Computed values

| compound | space group | case | functional | remark | highest Γ-point phonon frequency [cm^-1] |
|---|---|---|---|---|---|
| ZrTiZn4 | F-43m | +2.25% (001) biaxial strain, out-of-plane dimension fixed | PET-OMat-S (machine-learned potential) | without LO-TO splitting | 266 |
| TiNbSi | P4/nmm | - | PET-OMat-S (machine-learned potential) | without LO-TO splitting | 365 |